We ran HSE06 on an Si2=N• dangling bond near the Si3N4/polar GaN interfaces (2.7 Å into the amorphous Si3N4 from interface 1, the Ga face, (0001), of GaN against Si3N4, total charge 0, reaction: N• + H2 → N-H + H) (remark: one path at one site in one model; the bonds that change differ from those named; not checked against measurements) and found that its energy of the separated products relative to the separated reactants is -0.22 eV.